| formula | space group | case | theory | remark | defect formation energy [eV] |
|---|---|---|---|---|---|
| lead zirconium titanium oxide (Pb2ZrTiO6) | No. 25 | point defect V_O^0 (next to 1 Zr), 30 atoms per supercell, pure elements as reference | PBE | doubtful: it includes the strain energy of another functional's geometry | 4.92 |
| Ge6Si | C2/m | neutral Ge vacancy (site 2 of 6), 56-atom cell, Ge-rich | r2SCAN | doubtful: it includes the strain energy of another functional's geometry | 2.88 |
| GeSi3 | No. 38 | point defect V_Si^0 (next to 1 Ge and 3 Si), Si-rich chemical potentials, 32 atoms per supercell, biaxial ε∥ = +0.75% in (11-20) | PBE | doubtful: it includes the strain energy of another functional's geometry | 2.43 |
| Ta2Nb4C3 | Cm | neutral Nb vacancy (site 4 of 4), 27-atom cell, from the pure elements | MACE-MPA-0 (machine-learned potential) | - | 4.33 |
| platinum germanide (PtGe2) | No. 58 | point defect Pt_Ge^0, 24-atom supercell, Pt-rich conditions | PBEsol | - | 0.50 |
| cadmium zinc sulfide (CdZnS2) | No. 156 | point defect V_Cd^0 (site 3 of 4), 48 atoms per supercell, pure elements as reference | SCAN | doubtful: it includes the strain energy of another functional's geometry | 4.30 |
| Sb2S3 | No. 166 | point defect S_Sb^0, S-rich chemical potentials, 35 atoms per supercell, biaxial ε∥ = +1.5% in (0001) | LDA | doubtful: it includes the strain energy of another functional's geometry | 1.08 |
| Ge4STe3 | No. 8 | point defect Ge_S^0, 32 atoms per supercell, pure elements as reference | r2SCAN | - | 1.55 |
| Ta3Al5 intermetallic | No. 47 | point defect V_Al^0 (site 2 of 4), 32-atom supercell, Al-rich conditions | PBE | - | 1.47 |
| O3-KCrS2 | - | point defect S_i^0, 28 atoms per supercell, pure elements as reference | SevenNet-0 (machine-learned potential) | - | 1.27 |
| Rh | - | point defect Rh_i^0, 27 atoms per supercell, pure elements as reference | MACE-MPA-0 (machine-learned potential) | - | 7.64 |
| P | No. 64 | point defect V_P^0, 24 atoms per supercell, pure elements as reference | MACE-MPA-0 (machine-learned potential) | doubtful: it includes the strain energy of another functional's geometry | 1.02 |
| magnesium aluminum niobium oxide (Mg2AlNbO6) | No. 146 | point defect V_Al^0, 40 atoms per supercell, pure elements as reference | LDA | - | 12.23 |
| strontium silver arsenide (SrAgAs) | No. 194 | point defect As_Ag^0, 24 atoms per supercell, pure elements as reference | PET-MAD-S 1.6 (machine-learned potential) | - | 0.82 |
| PtCuAl4 intermetallic | No. 166 | point defect V_Al^0 (10-fold site), 24 atoms per supercell, pure elements as reference | PBEsol | doubtful | 2.27 |
| hafnium zirconium titanium nitride (HfZr2TiN4) | No. 160 | point defect V_Ti^0, 32 atoms per supercell, pure elements as reference | PET-MAD-S 1.6 (machine-learned potential) | - | 2.89 |